DFT results

tetragonal Co3Ga2 [#123]; PET-OMat-S (machine-learned potential); min. optical phonon freq. at Γ (imag. as negative): 76.56 1/cm